| Compound | Symmetry | Case | Functional | Remark | Calculated band gap [eV] | experimental value |
|---|---|---|---|---|---|---|
| MgIn2SnN4 | Pmm2 | - | HSE06 | - | 0.91 | - |
| Ag2In2GaSn3 | C222 | +2% biaxial strain in the (100) plane, other dimensions held | r2SCAN | - | 0.00 | - |
| Nb4TaC5 | I4/m | on the lattice of Hf4TaC5 | HISS | - | 0.00 | - |
| XeF3 | P2_1/c | - | r2SCAN+D3(BJ) | - | 3.60 | - |
| Nb2V2C3 | C2/m | - | HSE12s+SOC | - | 0.00 | - |
| Co2Au10InSn3 | Cm | ↑↓↑↓ spin stacking of (110) planes | HSE06 | - | 0.00 | - |
| AgPd7Al8 | Cm | - | HSE06 | - | 0.00 | - |
| C10H4Cl5NO2S | P-1 | -3% [001] uniaxial strain, lateral dimensions fixed | rev-vdW-DF2 | - | 1.96 | - |
| AgCuBi | I4/mmm | uniaxial [100] strain of -1.2% | HSE06 | - | 0.00 | - |
| Ag2CuSiO4 | I-4 | - | PBEsol | - | 0.00 | - |
| C30H20 | P-1 | under an applied pressure of 2 GPa | HISS | - | 2.21 | - |
| BeHg3SeTe3 | Amm2 | under an applied pressure of 3 GPa | MS2 | doubtful: the gap is so narrow that the bands may be crossed or inverted | 0.08 | - |
| NiNb2O6 | P42/mnm | - | N12 | - | 0.78 | NiNb2O6 (columbite-type orthorhombic, Pbcn): band gap 2.2 eV |
| Bi2O2Te | I4/mmm | shear strain of +3% between the [100] and [001] directions | HSE12s | - | 0.28 | - |
| Al4GaP5 | I-4 | keeping the Al4GaAs5 lattice | PBEsol+D3 | - | 1.64 | - |
| SiH4 | C2/c | under an applied pressure of 4 GPa | r2SCAN+D3(BJ) | - | 5.03 | - |
| Sn5Se3Te2 | C2/m | under an applied pressure of 1.5 GPa | LAK | - | 0.00 | - |
| Fe4Cd3Ge | P4/mmm | keeping the Fe4Al3Ge lattice | PBEsol+SOC | - | 0.00 | - |
| MgScSi6 | P4/mmm | - | HSE06 | - | 0.00 | - |
| AgCu | P4/mmm | uniaxial [100] strain of +2% | AM05 | - | 0.00 | - |
| AgGaS2 | P-4m2 | on the lattice of AgGaSe2 | HSE06 | - | 1.39 | unstrained AgGaS2 (I-42d): band gap 2.73 eV (direct) |
| C6Br4O6Ru2 | C2/m | under an applied pressure of 2 GPa | GW (G0W0@HSE06) | - | 4.93 | - |
| EuOBr | P4/nmm | +2.4% [001] uniaxial strain, lateral dimensions fixed | HSE06+D3(BJ) | doubtful | 2.20 | - |
| Na4UO5 | I4/m | - | M08-SO | - | 8.08 | - |